H interstitial near the amorphous SiO2/monolayer MoS2 interface, depth 0.4 Å in 1L-MoS2 (from interface 2), 1 O neighbours at q = +1, 1 S neighbours at q = -1
functional: r²SCAN+rVV10
remark: one site in one model; a metastable level in HSE06; includes a wider rearrangement of the stack; the same calculation in HSE06 missed its lab check
trap energy above the valence band of 1L MoS2, +1/0 transition: 1.71 eV